Relaxed structures from a DFT study of ClF3 adsorbed on hydroxylated bixbyite In2O3(111), with 3.4 bridging OH per nm²

They can include metastable forms and reference structures, such as a clean host or a free molecule. Learned potentials proposed many of the starting structures, and made any amorphous part.

A slab (ClF3H12In48O78), relaxed in r2SCAN+rVV10 with the first 49 atoms held:
142
Lattice="14.3236 0 0 -7.1618 12.4046 0 0 0 32" pbc="T T F"
H 4.276 0.312 5.001
H 11.913 3.546 5
H 5.291 8.563 5
H 0.086 6.326 5.257
H -1.729 9.163 5.256
H 1.632 9.319 5.257
O 4.125 0.157 5.938
O 12.12 3.493 5.937
O 5.232 8.755 5.94
O -0.043 6.332 6.211
O 1.694 9.202 6.211
O -1.659 9.272 6.21
O 3.449 5.996 6.622
O -3.696 6.417 6.621
O 0.241 12.394 6.621
O 8.838 3.029 6.812
O 5.363 3.233 6.812
O 7.277 6.14 6.812
O 10.528 0.131 6.859
O 2.008 3.218 6.858
O 8.942 9.053 6.859
In -1.904 5.331 7.169
In 3.492 8.091 7.17
In -1.595 11.385 7.169
In 3.666 1.933 7.328
In 7.031 1.986 7.265
In 10.812 2.209 7.328
In 9.084 5.096 7.264
In 5.364 5.319 7.264
In 7 8.26 7.328
In -0.003 8.269 7.389
In 1.7 5.216 7.525
In -3.497 8.32 7.525
In 1.79 11.269 7.525
In 0.347 2.245 7.673
In -5.394 10.978 7.673
In 5.04 11.583 7.672
O 1.87 0.644 7.817
O 12.826 1.298 7.816
O 6.782 10.46 7.818
O -0.257 4.351 8.133
O 3.517 10.007 8.134
O -3.268 10.448 8.133
O 5.279 0.783 8.196
O 11.002 4.181 8.196
O 5.197 7.437 8.195
O -1.653 7.294 8.305
O 1.667 7.327 8.305
O -0.021 10.185 8.306
O 7.317 2.259 9.32
O 5.45 4.955 9.328
O 8.72 5.218 9.326
O 10.553 1.843 9.52
O 3.473 2.337 9.51
O 7.444 8.219 9.527
O 1.948 4.891 9.689
O -3.91 8.277 9.685
O 1.962 11.636 9.698
O -5.561 11.14 9.842
O 0.288 2.021 9.851
O 5.247 11.636 9.856
In 2.053 0.871 10.166
In 5.413 1.283 10.202
In 12.529 1.34 10.177
In 10.505 4.052 10.207
In 5.57 7.067 10.204
In 6.886 10.189 10.15
In 0.004 4.141 10.32
In -3.584 10.332 10.308
In 3.558 10.322 10.329
In 7.166 4.136 10.368
In 3.823 4.201 10.436
In 8.758 1.204 10.456
In 1.797 6.931 10.454
In 8.908 6.989 10.464
In -2.052 7.396 10.458
In 0.251 10.503 10.46
O -0.273 6.259 10.79
O 1.89 9.016 10.802
O -1.62 9.529 10.759
O -1.93 3.383 10.948
O -3.272 12.387 10.943
O 5.19 9.032 10.959
O 6.878 0.077 11.117
O 10.852 5.933 11.132
O 3.773 6.428 11.159
O 5.591 3.048 11.358
O 8.891 3.338 11.375
O 7 6.038 11.373
O 12.629 0.921 12.319
O 1.643 0.973 12.311
O 7.2 10.507 12.288
O 9.152 0.851 12.443
O 3.292 4.003 12.416
O 0.265 3.952 12.5
O 9.03 7.485 12.466
O -3.886 10.201 12.482
O 3.593 10.571 12.562
O 0.32 10.256 12.722
O 1.539 6.981 12.837
O -1.843 7.63 12.805
In -0.332 6.042 12.969
In 2.02 9.095 13.008
In -1.775 9.7 12.953
In -1.703 3.058 13.111
In 5.423 9.474 13.076
In -3.676 12.338 13.109
In 14.316 0.009 13.216
In 7.333 0.016 13.333
In 3.483 5.928 13.29
In -3.665 6.347 13.332
In 5.239 3.123 13.437
In 7.278 6.281 13.447
In 10.805 0.164 13.501
In 1.877 2.896 13.468
In 8.97 2.953 13.452
In 8.768 9.296 13.466
O -1.999 5.064 13.773
O 5.46 5.199 13.841
O -1.796 11.625 13.77
O 7.057 2.125 13.855
O 8.956 5.053 13.883
O 3.904 8.029 13.891
O 3.67 1.827 14.045
O 10.895 2.273 14.034
O 6.91 8.313 14.003
O 0.019 1.936 14.407
O -5.511 11.4 14.402
O 5.465 11.444 14.407
O 2.2 4.746 14.692
O -4.103 8.129 14.688
O 1.886 12.076 14.726
F 1.858 9.303 15.107
H 1.863 11.243 15.217
H -0.121 1.946 15.361
H 5.523 11.317 15.361
H -5.43 11.51 15.355
H 2.391 4.734 15.634
H -4.153 8.028 15.642
Cl 3.618 8.216 15.728
F 4.975 7.303 16.047
F 3.374 8.394 17.477

A slab (ClF3H12In48O78), relaxed in r2SCAN+rVV10 with the first 49 atoms held:
142
Lattice="14.3236 0 0 -7.1618 12.4046 0 0 0 32" pbc="T T F"
H 4.276 0.312 5.001
H 11.913 3.546 5
H 5.291 8.563 5
H 0.086 6.326 5.257
H -1.729 9.163 5.256
H 1.632 9.319 5.257
O 4.125 0.157 5.938
O 12.12 3.493 5.937
O 5.232 8.755 5.94
O -0.043 6.332 6.211
O 1.694 9.202 6.211
O -1.659 9.272 6.21
O 3.449 5.996 6.622
O -3.696 6.417 6.621
O 0.241 12.394 6.621
O 8.838 3.029 6.812
O 5.363 3.233 6.812
O 7.277 6.14 6.812
O 10.528 0.131 6.859
O 2.008 3.218 6.858
O 8.942 9.053 6.859
In -1.904 5.331 7.169
In 3.492 8.091 7.17
In -1.595 11.385 7.169
In 3.666 1.933 7.328
In 7.031 1.986 7.265
In 10.812 2.209 7.328
In 9.084 5.096 7.264
In 5.364 5.319 7.264
In 7 8.26 7.328
In -0.003 8.269 7.389
In 1.7 5.216 7.525
In -3.497 8.32 7.525
In 1.79 11.269 7.525
In 0.347 2.245 7.673
In -5.394 10.978 7.673
In 5.04 11.583 7.672
O 1.87 0.644 7.817
O 12.826 1.298 7.816
O 6.782 10.46 7.818
O -0.257 4.351 8.133
O 3.517 10.007 8.134
O -3.268 10.448 8.133
O 5.279 0.783 8.196
O 11.002 4.181 8.196
O 5.197 7.437 8.195
O -1.653 7.294 8.305
O 1.667 7.327 8.305
O -0.021 10.185 8.306
O 7.311 2.248 9.324
O 5.455 4.952 9.33
O 8.72 5.226 9.334
O 10.556 1.841 9.52
O 3.48 2.345 9.52
O 7.446 8.208 9.533
O 1.942 4.884 9.687
O -3.913 8.282 9.703
O 1.956 11.65 9.681
O 0.293 2.022 9.847
O -5.556 11.138 9.85
O 5.267 11.643 9.846
In 2.06 0.874 10.168
In 5.422 1.286 10.204
In 12.537 1.348 10.166
In 10.501 4.059 10.208
In 5.567 7.067 10.211
In 6.892 10.18 10.158
In 0.002 4.139 10.313
In -3.564 10.34 10.302
In 3.567 10.34 10.297
In 7.164 4.137 10.368
In 8.762 1.201 10.456
In 3.819 4.216 10.458
In 1.786 6.927 10.45
In 8.894 6.992 10.497
In -2.058 7.394 10.458
In 0.27 10.492 10.453
O -0.292 6.252 10.779
O 1.89 9.025 10.767
O -1.596 9.527 10.771
O -1.936 3.396 10.947
O 5.191 9.043 10.946
O -3.257 12.388 10.942
O 6.881 0.049 11.131
O 3.762 6.426 11.124
O 10.82 5.952 11.15
O 5.597 3.044 11.369
O 8.889 3.312 11.356
O 6.992 6.03 11.407
O 12.666 0.935 12.295
O 1.66 0.959 12.312
O 7.203 10.429 12.316
O 9.142 0.843 12.459
O 0.276 3.94 12.484
O 3.32 4.068 12.454
O 8.94 7.481 12.528
O -3.845 10.206 12.473
O 3.572 10.685 12.46
O 1.5 6.988 12.809
O -1.862 7.622 12.806
O 0.374 10.205 12.802
In 2.11 9.088 12.948
In -0.332 6.028 12.96
In -1.745 9.687 12.956
In -1.676 3.048 13.11
In 5.319 9.499 13.076
In -3.652 12.353 13.108
In 7.168 12.389 13.205
In 7.337 0.006 13.329
In 3.505 6.052 13.315
In -3.654 6.343 13.343
In 8.989 2.914 13.432
In 5.236 3.16 13.444
In 10.843 0.178 13.475
In 1.897 2.93 13.469
In 7.329 6.179 13.505
In 8.827 9.335 13.461
O 3.819 8.158 13.742
O 9.042 4.989 13.82
O -1.983 5.053 13.773
O -1.773 11.613 13.77
O 7.058 2.121 13.868
O 5.462 5.231 13.858
O 3.682 1.84 14.035
O 10.919 2.253 14.035
O 6.902 8.384 14.153
O 5.458 11.456 14.334
O 0.042 1.928 14.394
O -5.491 11.386 14.397
O 2.186 4.79 14.684
O -4.09 8.141 14.699
O 1.931 11.904 14.686
H 5.622 11.158 15.245
H -0.098 1.923 15.347
H -5.497 11.446 15.36
H 2.34 4.779 15.633
H -4.269 7.968 15.63
H 1.876 12.011 15.639
F 7.488 6.473 15.748
Cl 6.926 8.232 16.068
F 6.465 9.982 16.302
F 7.026 7.995 17.817

A slab (ClF3H12In48O78), relaxed in r2SCAN+rVV10 with the first 49 atoms held:
142
Lattice="14.3236 0 0 -7.1618 12.4046 0 0 0 32" pbc="T T F"
H 4.276 0.312 5.001
H 11.913 3.546 5
H 5.291 8.563 5
H 0.086 6.326 5.257
H -1.729 9.163 5.256
H 1.632 9.319 5.257
O 4.125 0.157 5.938
O 12.12 3.493 5.937
O 5.232 8.755 5.94
O -0.043 6.332 6.211
O 1.694 9.202 6.211
O -1.659 9.272 6.21
O 3.449 5.996 6.622
O -3.696 6.417 6.621
O 0.241 12.394 6.621
O 8.838 3.029 6.812
O 5.363 3.233 6.812
O 7.277 6.14 6.812
O 10.528 0.131 6.859
O 2.008 3.218 6.858
O 8.942 9.053 6.859
In -1.904 5.331 7.169
In 3.492 8.091 7.17
In -1.595 11.385 7.169
In 3.666 1.933 7.328
In 7.031 1.986 7.265
In 10.812 2.209 7.328
In 9.084 5.096 7.264
In 5.364 5.319 7.264
In 7 8.26 7.328
In -0.003 8.269 7.389
In 1.7 5.216 7.525
In -3.497 8.32 7.525
In 1.79 11.269 7.525
In 0.347 2.245 7.673
In -5.394 10.978 7.673
In 5.04 11.583 7.672
O 1.87 0.644 7.817
O 12.826 1.298 7.816
O 6.782 10.46 7.818
O -0.257 4.351 8.133
O 3.517 10.007 8.134
O -3.268 10.448 8.133
O 5.279 0.783 8.196
O 11.002 4.181 8.196
O 5.197 7.437 8.195
O -1.653 7.294 8.305
O 1.667 7.327 8.305
O -0.021 10.185 8.306
O 7.32 2.252 9.328
O 5.47 4.961 9.334
O 8.737 5.226 9.344
O 10.539 1.847 9.527
O 3.49 2.345 9.526
O 7.465 8.21 9.568
O 1.958 4.886 9.679
O -3.911 8.268 9.72
O 1.95 11.642 9.677
O 0.284 2.021 9.827
O -5.563 11.138 9.844
O 5.249 11.653 9.839
In 2.055 0.881 10.173
In 5.396 1.275 10.216
In 12.536 1.345 10.162
In 10.501 4.038 10.204
In 5.582 7.081 10.208
In 6.877 10.198 10.162
In 0.008 4.133 10.299
In -3.596 10.334 10.329
In 3.559 10.336 10.298
In 8.749 1.183 10.442
In 7.173 4.136 10.359
In 1.796 6.926 10.448
In 0.255 10.484 10.448
In 3.829 4.225 10.461
In -2.039 7.398 10.453
In 8.919 6.988 10.552
O -0.29 6.245 10.757
O 1.876 9.03 10.763
O -1.619 9.536 10.771
O -1.936 3.381 10.937
O 5.179 9.053 10.921
O -3.28 12.371 10.979
O 6.868 0.044 11.117
O 10.839 5.925 11.148
O 3.785 6.438 11.125
O 5.613 3.048 11.369
O 8.891 3.358 11.417
O 7.042 6.041 11.392
O 12.643 0.925 12.301
O 1.633 1.058 12.262
O 7.161 10.527 12.298
O 9.129 0.79 12.434
O 0.298 3.941 12.435
O 3.339 4.1 12.459
O -3.917 10.135 12.516
O 3.572 10.668 12.468
O 9.082 7.392 12.675
O 1.5 6.983 12.759
O -1.815 7.613 12.79
O 0.345 10.197 12.794
In -0.29 5.99 12.946
In 2.077 9.087 12.947
In -1.787 9.682 12.95
In -1.667 3.011 13.095
In 5.29 9.452 13.081
In 0.019 0.048 13.228
In -3.717 12.354 13.167
In 3.488 6.067 13.328
In -3.52 6.294 13.307
In 0.136 12.367 13.321
In 8.945 2.772 13.424
In 1.902 2.941 13.447
In 5.231 3.16 13.442
In 8.633 9.33 13.404
In 10.845 0.151 13.471
In 7.2 6.309 13.462
O -1.939 4.988 13.742
O 3.74 8.153 13.775
O -1.812 11.598 13.755
O 7.026 2.065 13.876
O 5.461 5.222 13.899
O 6.799 8.289 13.882
O 3.688 1.874 14.023
O 10.884 2.243 14.024
O 8.862 4.907 14.018
O -0.02 2.023 14.371
O 5.448 11.453 14.387
O -5.454 11.843 14.389
O 2.119 4.824 14.652
O 1.908 11.921 14.677
H 8.927 4.972 15.011
F -3.622 7.206 15.138
H -5.385 11.177 15.105
H -0.123 1.983 15.328
H 5.527 11.305 15.337
F -5.292 9.527 15.394
H 2.225 4.823 15.608
H 1.844 11.983 15.634
Cl 8.799 7.048 16.355
O 8.992 5.567 16.592
F 7.276 7.376 17.068
